We ran HSE06@PBE on AlYIn$_{2}$O$_{6}$ (P3m1) (at 9 GPa) and found that its computed E$_{gap}$ is 3.38 eV. We ran DFT-PBEsol on PbSi$_{5}$N$_{8}$ (I$\bar{4}$) and found that its m$_{e}$* is 0.51 m_e. We ran DFT (r2SCAN) on Cd4SeTe3 (I-42m) and found that its computed E$_{gap}$ is 1.06 eV. We ran DFT-PBEsol on vacancy-ordered double perovskite Rb$_{2}$SnBr$_{6}$ (Fm$\bar{3}$m) (at 1 GPa) and found that its optical birefringence (extraordinary minus ordinary) is 0.000. When ordered ZnCl$_{1.5}$Br$_{0.5}$ (P$\bar{6}$m2) is calculated with DFT-PBE, the volume per atom is 25.9 Å³ per atom. We ran rev-vdW-DF2 on WTiS$_{3}$Se (P3m1) (at 3 GPa) and found that its volume per atom is 17.9 Å³ per atom. When Ta$_{3}$AlC$_{2}$ MAX phase (-3% [0001] uniaxial strain) is calculated with DFT (LDA), the lattice constant a is 3.090 angstrom, the cell length c is 18.44 angstrom, the D$_{calc}$ is 12.93 g/cm³, the mean distance to the closest neighbouring atom is 2.266 angstrom, the minimum distance from Ta to its nearest neighbors is 2.158 angstrom and the distance from tantalum to the furthest atom in its first coordination sphere is 2.195 angstrom. As measured, unstrained Ta3AlC2 (MAX phase, P63/mmc) has a = 3.09, c = 19.15 Å. As measured, unstrained Ta3AlC2 (P63/mmc) has a density of 12.2 g/cm³ (theoretical density from lattice parameters). When ordered Ge$_{2.5}$Si$_{0.5}$N$_{4}$ (F$\bar{4}$3m) ((001)-plane biaxial strain: -3%, cell clamped out of plane) is calculated with DFT-PBE, the m$_{e}$* is 0.37 m_e. We ran PET-MAD-S 1.6 (machine-learned potential) on TiSi$_{2}$O$_{6}$ (C2) (-0.8% [010] uniaxial strain) and found that its volume per atom is 14.3 Å³ per atom. When WMoSe2Te2 (Cm) (-1.2% uniaxial strain along [010]) is calculated with DFT (LDA), the hole eff. mass (directional harmonic avg.) is 1.478 m_e. We ran DFT (r2SCAN) on Zr4Se3S (Pm-3m) and found that its lowest zone-centre optic mode frequency (negative when imaginary) is -157.3 cm^-1. We ran DFT-PBEsol on CsCl-type RbCl and found that its m$_{e}$* is 0.36 m_e. When RbCl (Fm-3m) is measured, the electron mass is 1 m_e (polaron mass, low magnetic field, approximate, cyclotron resonance). We ran DFT-PBEsol on a 2D slab of W$_{3}$S$_{5}$Te (in-plane ε$_{xx}$ = ε$_{yy}$ = +0.75%) (remark: doubtful) and found that its valence band maximum below the vacuum level is 5.18 eV. When CaHgPbSe$_{3}$ (P$\bar{6}$) is calculated with DFT-PBE (remark: without LO-TO splitting), the ω$_{max}$(Γ) is 208 cm^-1. We ran RPBE on ordered Ga$_{0.5}$In$_{0.5}$N (R$\bar{3}$m) and found that its ΔH$_{f}$ is 0.36 eV atom⁻¹. We ran DFT-PBEsol on SiO$_{2}$ (Pna2$_{1}$) (-0.8% [001] uniaxial strain) and found that its computed E$_{gap}$ is 5.69 eV. Experiment gives unstrained SiO2 (amorphous) a band gap of 8.9 eV (approximate).